Calculated properties

TiWAl2 (space group P4/mmm) was studied in PBE, where its cell volume per atom equals 16 Å^3/atom.